formula & space group & functional & remark & enthalpy of mixing ΔH_mix from the Ccce end members AuIn4 and PdIn4 [meV per atom] \\
\hline
Au1 In8 Pd1 & C222 & DFT (PBEsol) & doubtful: it includes the strain energy of another functional's geometry & -0.604 \\